Simulation summary

We ran rev-vdW-DF2 on an ordered monolayer of the alcohol C18H38O (R-OH → RO* + ½ H2, R = octadecyl) on bare Cu(111) (4.55 molecules per nm², 1 per cell) and found that its tail gauche bond count is 0 per cell, its average number of molecule–surface bonds is 3 per molecule and its bond length ⟨r(O_mol–Cu_surf)⟩ is 2.04 angstrom. We ran rev-vdW-DF2 on an ordered monolayer of the alcohol C8H18O (R-OH → RO* + ½ H2, R = octyl) on unmodified tungsten (110) (4.72 molecules per nm², 1 per cell) and found that its tail gauche bond count is 0 per cell, its average number of molecule–surface bonds is 3 per molecule and its bond length ⟨r(O_mol–W_surf)⟩ is 2.22 angstrom.